Computed values

Calculations on Ba2SrSO6 (Fm-3m, No. 225) with DFT-HSE06 yield a formation energy of -2.19 eV/atom.
Calculations on MgSn2Se3 (P-3m1) with DFT (LDA) (remark: doubtful: it includes the strain energy of another functional's geometry) yield a formation energy of -0.66 eV/atom.
Calculations on TaTi2Mo9 (Immm, No. 71) with r²SCAN+SOC yield a formation energy of -0.12 eV/atom.
Calculations on HfIn2Sn (I-4m2, No. 119) with DFT-PBEsol yield a formation energy of -0.15 eV/atom.
With MS-B86bl, we obtain for HfTiIr4Zn2 (P4/mmm, No. 123) a formation energy of -0.70 eV/atom.
Calculations on W6MoRh (Cmmm, No. 65) with SevenNet-l3i5 (machine-learned potential) yield a formation energy of 0.01 eV/atom.
With DFT-PBEsol, we obtain for ZrVN2 (Pmma, No. 51) a formation energy of -1.38 eV/atom.
Calculations on La4Ga2Si5Ge (C2) with vdW-DF2 (remark: doubtful: it includes the strain energy of another functional's geometry) yield a formation energy of -0.45 eV/atom.